{"formula": "non-polar orthorhombic (Pbcn) Hf0.5Zr0.5O2 with La on 3.12% of the cation sites and Ta on 3.12% of the cation sites", "case": "stress-free, one quasi-random Hf15Zr15LaTaO64 cell", "xc": "r2SCAN+rVV10", "remark": "not checked against measurements", "short lattice constant of the pseudocubic cell [Å]": 4.979, "intermediate pseudocubic lattice constant [Å]": 5.205, "longest pseudocubic lattice parameter [Å]": 5.673}
{"formula": "m-Hf0.5Zr0.5O2 (P21/c)", "case": "coherent with the (011) plane of the polar phase at +3% biaxial strain, in its own most stable orientation, one SQS supercell (Hf16Zr16O64)", "xc": "DFT (PBEsol)", "remark": "not checked against measurements", "short lattice constant of the pseudocubic cell [Å]": 4.904, "intermediate pseudocubic lattice constant [Å]": 5.052, "longest pseudocubic lattice parameter [Å]": 5.400}
{"formula": "Hf0.5Zr0.5O2 + 6.25 at.% Ce (cation basis), orthorhombic Pbca, antipolar", "case": "coherent with the (111) plane of the polar phase at +2% biaxial strain, in its own most stable orientation, one SQS supercell (Hf15Zr15Ce2O64)", "xc": "DFT-LDA", "remark": "not checked against measurements", "short lattice constant of the pseudocubic cell [Å]": 5.054, "intermediate pseudocubic lattice constant [Å]": 5.076, "longest pseudocubic lattice parameter [Å]": 5.248}
{"formula": "tetragonal (P42/nmc) Hf0.5Zr0.5O2 with Ga on 12.5% of the cation sites and compensating vacancies on 3.12% of the O sites", "case": "clamped to the polar phase's (001) plane at +2% biaxial strain, in its own lowest orientation, one quasi-random Hf14Zr14Ga4O62 cell", "xc": "DFT-LDA", "remark": "not checked against measurements; the tetragonal cell is distorted, and is tetragonal only on average", "short lattice constant of the pseudocubic cell [Å]": 4.957, "intermediate pseudocubic lattice constant [Å]": 5.074, "longest pseudocubic lattice parameter [Å]": 5.296}
{"formula": "O-deficient, Eu-doped monoclinic HfO2 (P21/c), 12.5% of cation sites holding Eu and 3.12% of O sites empty for charge neutrality", "case": "fully relaxed, single Hf28Eu4O62 SQS", "xc": "DFT-LDA", "remark": "not checked against measurements", "short lattice constant of the pseudocubic cell [Å]": 5.108, "intermediate pseudocubic lattice constant [Å]": 5.170, "longest pseudocubic lattice parameter [Å]": 5.255}
{"formula": "ZrO2 with the monoclinic P21/c structure and 6.25% cationic substitution by Ti", "case": "coherent with the (001) plane of the polar phase at -2% biaxial strain, in its own most stable orientation, one SQS supercell (Zr30Ti2O64)", "xc": "DFT (PBEsol)", "remark": "not checked against measurements", "short lattice constant of the pseudocubic cell [Å]": 4.929, "intermediate pseudocubic lattice constant [Å]": 5.144, "longest pseudocubic lattice parameter [Å]": 5.352}
{"formula": "(Y, Nb) co-doped monoclinic ZrO2 (P21/c) with 6.25% Y and 6.25% Nb on the cation sites", "case": "coherent with the (001) plane of the polar phase at -2% biaxial strain, in its own most stable orientation, one SQS supercell (Zr28Y2Nb2O64)", "xc": "DFT (PBEsol)", "remark": "not checked against measurements", "short lattice constant of the pseudocubic cell [Å]": 4.957, "intermediate pseudocubic lattice constant [Å]": 5.156, "longest pseudocubic lattice parameter [Å]": 5.378}
{"formula": "layer-doped antipolar Pbca ZrO2 (12.5% Ce on a cation basis, filling in turn neighboring cation planes whose normal is the polar phase's b axis)", "case": "relaxed lattice, Zr28Ce4O64 simulation cell", "xc": "r2SCAN+rVV10", "short lattice constant of the pseudocubic cell [Å]": 5.093, "intermediate pseudocubic lattice constant [Å]": 5.135, "longest pseudocubic lattice parameter [Å]": 5.291}
{"formula": "charge-compensated Gd-doped tetragonal Hf0.5Zr0.5O2 (P42/nmc) with Gd on 6.25% of cation sites and vacancies on 1.56% of O sites", "case": "coherent with the (111) plane of the polar phase at -1% biaxial strain, in its own most stable orientation, one SQS supercell (Hf15Zr15Gd2O63)", "xc": "r2SCAN+rVV10", "remark": "not checked against measurements", "short lattice constant of the pseudocubic cell [Å]": 5.092, "intermediate pseudocubic lattice constant [Å]": 5.115, "longest pseudocubic lattice parameter [Å]": 5.159}
{"formula": "Hf0.5Zr0.5O2 with the monoclinic P21/c structure and 6.25% cationic substitution by Te", "case": "fully relaxed, single Hf15Zr15Te2O64 SQS", "xc": "r2SCAN+rVV10", "remark": "not checked against measurements", "short lattice constant of the pseudocubic cell [Å]": 5.135, "intermediate pseudocubic lattice constant [Å]": 5.207, "longest pseudocubic lattice parameter [Å]": 5.317}
{"formula": "(Gd, Ta) co-doped monoclinic Hf0.5Zr0.5O2 (P21/c) with 6.25% Gd and 6.25% Ta on the cation sites", "case": "fully relaxed, single Hf14Zr14Gd2Ta2O64 SQS", "xc": "DFT-LDA", "remark": "not checked against measurements", "short lattice constant of the pseudocubic cell [Å]": 5.080, "intermediate pseudocubic lattice constant [Å]": 5.175, "longest pseudocubic lattice parameter [Å]": 5.235}
{"formula": "scandium and tantalum co-doped tetragonal-phase HfO2 (P42/nmc), at 6.25% and 6.25% of cation sites, respectively", "case": "fully relaxed, single Hf28Sc2Ta2O64 SQS", "xc": "DFT-LDA", "remark": "not checked against measurements", "short lattice constant of the pseudocubic cell [Å]": 4.999, "intermediate pseudocubic lattice constant [Å]": 5.003, "longest pseudocubic lattice parameter [Å]": 5.103}